Computed values

Compound  Symmetry  Case  Functional  Nearest-neighbor Rh-P distance (charge state +2) [Å]  Rhodium displacement from the lattice site in the +2 charge state [Å]  Nearest-neighbor Rh-P distance (charge state +1) [Å]  Rhodium displacement from the lattice site in the +1 charge state [Å]
InAl3P4  P-43m  Rh on Al's site, an ordered alloy  r2SCAN meta-GGA  2.28  0.01  2.31  0.02